Simulation summary

| crystal | space group | system | functional | remark | result |
|---|---|---|---|---|---|
| a shorted capacitor of tetragonal (P4mm) BaTiO3 (001) between Ir-ended IrAl(001) electrodes | - | 16 cation planes thick, ending in TiO2 below and BaO above, CsCl-type IrAl strained to fit the film, abrupt single-domain model | r²SCAN+rVV10 | not checked against measurements; the electrode is strained by up to 6.2%; carriers spilled into the film in r2SCAN+rVV10, so barriers and fields reflect a pinned band edge, not the interface; such voltages were far off in lab checks, mostly with the wrong sign | (φn^top − φn^bottom)/e at zero displacement field 0.12 V |
| HI adsorbed on the clean Ru(0001) surface | - | coverage 0.99 per nm², intact | r²SCAN+rVV10 | this method missed its lab check; at best metastable, as a reacted form is lower in r2SCAN+rVV10 | electronic adsorption energy ΔE_ads, exothermic negative -0.88 eV |
| hexagonal SrNi2Ge | P63/mmc, no. 194 | (10-11) top surface, current in that plane and perpendicular to [-12-10], single crystal with fully diffuse surfaces | r²SCAN + a Boltzmann size-effect model | not checked against measurements; its bulk resistivity comes from a calculation that missed its lab check | 295 K resistivity of a 5 nm-thick film 209 μΩ-cm; 295 K resistivity of a 10 nm-thick film 148 μΩ-cm; 295 K resistivity of a 20 nm-thick film 115 μΩ-cm |
| Si(100)-(2×1), with one H on each dimer atom | - | reaction Hf(NEtMe)4 → Hf(NEtMe)3* + NEtMe* (opening one of the surface's Si-Si bonds; Hf(NEtMe)4 = tetrakis(ethylmethylamido)hafnium), 1.18 nm² cell, gas at 10 Pa | transition-state theory on rev-vdW-DF2//r²SCAN+rVV10 | this method missed its lab check on sticking probabilities; crowded by its periodic images; the product can fall back, so it assumes a further step that takes 1 s; with estimated vibrations | lg(r_net / s⁻¹) per site, competing pathways excluded, T = 150 °C -14.7; lg(r_net / s⁻¹) per site, competing pathways excluded, T = 250 °C -15.0; lg(r_net / s⁻¹) per site, competing pathways excluded, T = 350 °C -15.1; lg(r_net / s⁻¹) per site, competing pathways excluded, T = 450 °C -15.3 |
| reaction CO* → C* + O* on Al-terminated θ-CuAl2(001) precovered with 10.9 O per nm² | - | 1.46 nm² cell | harmonic transition-state theory on optB88-vdW//rev-vdW-DF2 | the same calculation in rev-vdW-DF2 missed its lab check on clean surfaces' barriers; the surface itself rearranges; the layer rearranges into a higher form than its reference, and a lower one may exist; the layer has a lower arrangement that the search missed; the saddle has no imaginary mode on a rigid slab; may include a further rebuilding of the surface; the saddle is mainly another motion than the bond's breaking | log10 of the site-normalized backward rate constant in s⁻¹ at unit coverages, 300 °C -18.7 |
| non-crystalline Al2O3 with 7.2 surface OH groups per square nanometer | - | reaction MoCl5 → MoCl4* + Cl* at a full inhibitor layer of hexafluoroacetylacetone (enol) (bound by Hhfac + OH* → C5HO2F6* + H2O; 2.7 per nm²), 1.11 nm² cell, gas at 10 Pa | transition-state theory on r²SCAN+rVV10 | not checked against measurements; an unconfirmed saddle; one patch of a glass that a learned potential made; the slab has a lower form; with estimated vibrations | activation energy of the reaction from the adsorbed state, from the local Arrhenius slope at 400 °C 1.81 eV; log₁₀ of the Arrhenius prefactor for the surface reaction starting from the adsorbed state, in s⁻¹, at 400 °C 10.3; log10 k_fwd (k_fwd in s⁻¹, adsorbed reactant) at 400 °C -3.2; log10 of the forward rate per site in s⁻¹ at 400 °C, ignoring the reverse reaction -13.1 |
| amorphous Ga-Zn oxide (Ga:Zn = 2:1) | - | O atom (bonded to 1 Ga and 3 Zn at 1.91 to 2.10 Å), defect-free, quenched sample 1 | r2SCAN | such values missed their lab check; a learned potential made the glass; the sign means little, as η is near 1 | C_Q(¹⁷O) -1.26 MHz; quadrupolar asymmetry 0.95 |
| bare Mo(110) versus amorphous SiO2 with 4.1 OH per nm² | - | initial uptake of MoOCl4 after the inhibitor butylphosphonic acid (100 Pa; a layer with a one-molecule gap in each cell wherever it stays), precursor at 10 Pa | transition-state theory on optB88-vdW//r²SCAN+rVV10 (no better than guessing on published processes) | r2SCAN+rVV10 missed its lab check on sticking probabilities; first steps on ideal surfaces, not a film's selectivity; one patch of a glass that a learned potential made; the limits are for a further step that takes 1 s or no time; the slab has a lower form; this approach missed its lab check on selectivity; uptake on SiO2 is rough | lower limit of log_10[R_uptake(Mo(110))/R_uptake(SiO2)] at 250 °C 0.0; maximum log10 ratio of uptake rates, Mo(110) over SiO2, at 250 °C (upper bound) 6.3 |
| OH-terminated anatase TiO2(001) (4.7 terminal OH nm⁻²) | - | Ti atom (in C4H13N2OTi; bonded to 2 N and O, and to 2 O of the surface) of the adsorbed product of the step O-Ti(NMe2)3* + H2O → O-Ti(NMe2)2(OH)* + HNMe2 (earlier: Ti(NMe2)4 binds at O-H and loses NMe2 as HNMe2), coverage 0.78 per nm² | r²SCAN ΔSCF on r²SCAN+rVV10 geometries | not checked against measurements; the real surface's full reconstruction is left out; the product may have lower forms; less sure for a transition metal in a compound | core-level Ti 2p3/2 binding-energy shift (relative to Ti bonded to 4 N in gaseous Ti(NMe2)4) 1.17 eV; initial-state part of the Ti 2p3/2 shift (relative to Ti bonded to 4 N in gaseous Ti(NMe2)4) 1.90 eV; final-state (screening) part of the Ti 2p3/2 shift (relative to Ti bonded to 4 N in gaseous Ti(NMe2)4) -0.73 eV |
| CH3CH2CH2* -> CH3CH2CH* + H* on δ-Ni2Si(100) with Ni termination, in the b < a < c setting | - | - | r²SCAN+rVV10//rev-vdW-DF2 | the same calculation in rev-vdW-DF2 missed its lab check | transition-state energy relative to the adsorbed reactant 0.66 eV |
| gaseous Ta(SiH3)F4 | - | name: tetrafluoro(silyl)tantalum | r²SCAN-D4//ωB97X-D3(BJ) | not checked against measurements; an electronic state is unsure | vertical electron affinity 0.78 eV |
| amorphous InGaZnO4 of low density (5.24 g/cm³) | - | O atom (bonded to 3 In and 1 Zn; 3.16 Å from the defect) at an O vacancy holding two H (charge 0; as two H on metals; the missing O was bonded to 1 In, 1 Ga and 1 Zn; nearest metals Ga at 1.7 Å, Zn at 1.8 Å, In at 2.7 Å, Zn at 2.8 Å and In at 3.5 Å) | HSE06 on r²SCAN geometries | such values missed their lab check; a learned potential made the glass | C_Q(¹⁷O) 3.18 MHz |
| monoclinic ZrO2(-111), hydroxylated (4.5 bridging OH per nm²) | - | reaction O-H* + Hf(NMe2)4 → O-Hf(NMe2)3* + HNMe2 (Hf(NMe2)4 = tetrakis(dimethylamido)hafnium) at a full inhibitor layer of acetylacetone (enol) (bound by Hacac + OH* → C5H7O2* + H2O; 3.0 per nm²), 1.33 nm² cell | ωB97M-V//r²SCAN+rVV10 | not checked against measurements | reaction energy from the separated reactants to the adsorbed products 1.74 eV |
| (Mg, Zr)-codoped w-AlN with Mg on 8.33% and Zr on 8.33% of cation sites | - | (0001) film at -3% biaxial strain, one quasi-random Al40Mg4Zr4N48 cell | PBEsol | not checked against measurements | low-frequency dielectric constant for E ⊥ c, clamped cell 8.88; ε∥(0) for E ∥ c at fixed strain 11.03 |
| gaseous GeH2(PMe3)⁺ | - | doublet, cation of: dihydrido(trimethylphosphine)germanium | ωB97X-D3(BJ) | - | zero-point energy 3.544 eV |
| near-interface Ge dangling bond with three Ge back-bonds at SiO2/Ge(001) | - | 1.1 Å into the Ge from interface 2, total charge 0, reaction: Ge• + H2 → Ge-H + H | r²SCAN + harmonic transition-state theory | one path at one site in one model; a doubtful saddle; no saddle lies above both ends; only H's modes are counted; no tunnelling; not checked against measurements | KIE (kH/kD) of the forward reaction at 125 °C 2.9; KIE (kH/kD) of the forward reaction at 400 °C 1.9 |